V_N in a TiN(001)/a-ZrO2/TiN(001) stack, within the electrode, d = 4.2 Å from interface 1, site with 6 Ti bonds, 8.6×10¹³ cm^-2
functional: r²SCAN
remark: one site in one model
shortest distance across the vacancy, Ti-Ti: 3.06 Å